Calculations on the reaction TiBr4(g) + 7/2 [AlH(CH3)2]2(g) → TiAl2(s) + 4 Al(CH3)2Br(g) + AlH2(CH3)(g) + 5 CH4(g) with ωB97M(2) with measured sublimation enthalpies and rev-vdW-DF2's formation energy of the solid (remark: the same calculation in ωB97M-V missed its lab check) yield a reaction enthalpy at 298 K of -1.66 eV.